{"compound": "GdTaO4", "space_group": "P2/c, No. 13", "system": "Ti_Gd, 1 in 4", "method": "HLE17", "remark": "doubtful", "total spin moment per cell [μB]": 20, "largest local magnetic moment (spin contribution) [μB]": 6.658}
{"compound": "CsAuSe2S", "space_group": "C2/c, No. 15", "system": "(001) surface, 10.6 Å film", "method": "r²SCAN", "surface energy γ [J m-2]": 0.12}
{"compound": "TiNb2Sb", "space_group": "P42/mmc, No. 131", "method": "HISS", "density of states within about 0.4 eV of the Fermi energy [states/eV per atom]": 0.756}
{"compound": "YGa3", "space_group": "Pm-3m, No. 221", "method": "GGA-PBEsol", "enthalpy of formation [eV per atom]": -0.60}
{"compound": "Ta5Cu4Ge4", "space_group": "I4/m, No. 87", "system": "(101) surface, 6.9 Å film", "method": "r²SCAN+SOC", "remark": "doubtful: it includes the strain energy of another functional's geometry", "surface energy γ [J m-2]": 2.29}
{"compound": "MgCN2", "space_group": "P63/mmc, No. 194", "system": "(11-20) surface, 8.1 Å film", "method": "vdW-DF-cx", "remark": "doubtful: it includes the strain energy of another functional's geometry", "surface energy γ [J m-2]": 0.96}
{"compound": "W2Mo2S7Te", "space_group": "Pm, No. 6", "system": "Bi_Mo (next to 5 S and 1 Te), 1 in 4", "method": "mBJ", "remark": "doubtful", "total spin moment per cell [μB]": 0.222, "largest local magnetic moment (spin contribution) [μB]": 0.124}
{"compound": "A15 Ta3Sn", "method": "optB88-vdW", "density of states within about 0.4 eV of the Fermi energy [states/eV per atom]": 1.004}
{"compound": "Cu4NiSi2S7", "space_group": "P1", "system": "Ga substituting for Si, 1 in 4", "method": "r²SCAN", "density of states within about 0.4 eV of the Fermi energy [states/eV per atom]": 0.366, "electron spin polarization in an energy window around EF [%]": -10.41, "total spin moment per cell [μB]": 3.72, "largest local magnetic moment (spin contribution) [μB]": 1.147}
{"compound": "V4W3Mn", "space_group": "P4/mmm, No. 123", "system": "Vac_W^{0} (8-fold site), 32-atom cell, from the pure elements", "method": "PET-OMat-S (machine-learned potential)", "ΔEf [eV]": 3.27}
{"compound": "TiNbW2N4", "space_group": "Amm2", "system": "neutral N interstitial, 24-atom cell, from the pure elements", "method": "r²SCAN", "ΔEf [eV]": 4.09}
{"compound": "AgAl", "space_group": "C2/m, No. 12", "system": "(100) surface, 8.2 Å film", "method": "r²SCAN+D3(BJ)+SOC", "remark": "doubtful", "density of states within about 0.2 eV of the Fermi energy [states/eV per atom]": 0.295}
{"compound": "rock-salt ZrN", "system": "Sb_Zr, 1 in 16", "method": "MS1", "remark": "doubtful: it includes the strain energy of another functional's geometry", "ΔE_sub [eV]": 6.84}
{"compound": "AuSn3Sb2", "space_group": "I4/mmm, No. 139", "system": "Mg_Sn (next to 4 Au and 2 Sb), 1 in 15", "method": "r²SCAN", "a-axis lattice constant [angstrom]": 4.237, "lattice constant c [angstrom]": 17.93, "mean distance between the dopant and its 6 nearest neighbours [angstrom]": 3.005, "relative change in mean atomic volume [%]": -0.185}
{"compound": "Ti2InN", "space_group": "P63/mmc, No. 194", "system": "(10-10) surface, 7.9 Å film", "method": "GGA-PBEsol", "work function [eV]": 3.69}
{"compound": "Ce2InGe2", "space_group": "P4/mbm, No. 127", "system": "V_In^{0}, 30-atom cell", "method": "PBEsol+SOC", "density of states within about 0.4 eV of the Fermi energy [states/eV per atom]": 3.140, "total spin moment per cell [μB]": 7.866, "largest local magnetic moment (spin contribution) [μB]": 0.580, "maximum absolute local orbital moment [μB]": 0.554}
{"compound": "Fe5As", "space_group": "Cmmm, No. 65", "method": "GGA-PBEsol", "K0 [GPa]": 191}
{"compound": "FeAl2", "space_group": "Fd-3m, No. 227", "system": "Sn_Al (14-fold site), 1 in 16", "method": "GGA-PBEsol", "remark": "doubtful: the cells may be in different spin or electronic states, so their differences needn't come from the stated change", "density of states within about 0.4 eV of the Fermi energy [states/eV per atom]": 0.644, "total spin moment per cell [μB]": 0.055}
{"compound": "Cr2Pd4AgAu", "space_group": "I4/mmm, No. 139", "method": "r²SCAN", "Poisson's ratio from the Hill-averaged bulk and shear moduli": 0.324, "polycrystalline P-wave velocity [km/s]": 4.505, "isotropic aggregate VS [km/s]": 2.299, "Debye temperature ΘD from the average sound velocity [K]": 308.1}
{"compound": "Mg4GaSn5", "space_group": "P4/mmm, No. 123", "method": "GGA-PBEsol", "K0 [GPa]": 50}
{"compound": "Sr3Ta2O8", "space_group": "R-3m, No. 166", "system": "V_Sr^{0} (4-fold site), 52-atom cell", "method": "GAM", "total spin moment per cell [μB]": 2}
{"compound": "HfTiO4", "space_group": "I41md", "method": "r²SCAN", "volume per atom [Å³ per atom]": 11.4}
{"compound": "Mn5Co6Si", "space_group": "Immm, No. 71", "method": "r²SCAN", "enthalpy of formation [eV per atom]": -0.27}
{"compound": "ScCoC2", "system": "(100) film, about 12 Å thick, with Fe for the outermost Co", "method": "GGA-PBEsol", "mean nearest-neighbor separation [angstrom]": 1.739, "distance between the outermost atomic planes [angstrom]": 10.05, "first-neighbor distance from a substitutional site to the film's host atoms [angstrom]": 1.945}
{"compound": "Ru4NiAl5", "space_group": "P4/mmm", "system": "(101) surface, 11.7 Å film", "method": "LDA", "remark": "doubtful: it includes the strain energy of another functional's geometry", "surface energy γ [J m-2]": 3.11}
{"compound": "Ti5Ta", "space_group": "P-62m, No. 189", "method": "r²SCAN", "remark": "doubtful: it includes the strain energy of another functional's geometry", "enthalpy of formation [eV per atom]": 0.07}
{"compound": "ScInN2", "space_group": "P4mm", "system": "neutral In vacancy (site 2 of 3), 48-atom cell, from the pure elements", "method": "PET-OMat-S (machine-learned potential)", "ΔEf [eV]": 3.64}
{"compound": "RhNiZn2", "space_group": "Fm-3m, No. 225", "system": "(110) surface, 6.2 Å film", "method": "GGA-PBEsol", "surface energy γ [J m-2]": 1.91}
{"compound": "Mg3PtPd2", "space_group": "P4/mmm", "system": "(101) surface, 11.5 Å film", "method": "r²SCAN+SOC", "density of states within about 0.2 eV of the Fermi energy [states/eV per atom]": 0.299}
{"compound": "rutile SnO2", "space_group": "P42/mnm", "system": "Cu substituting for Sn, 1 in 8", "method": "r²SCAN", "ΔE_sub [eV]": 6.15}
{"compound": "CoPt4Ni3Si8", "space_group": "Pm", "system": "neutral Co-on-Pt antisite (site 4 of 4), 32-atom cell", "method": "GGA-PBEsol", "density of states within about 0.4 eV of the Fermi energy [states/eV per atom]": 0.268}
{"compound": "Nb2Mo3Si10", "space_group": "Fmmm, No. 69", "method": "GGA-PBEsol", "K0 [GPa]": 204}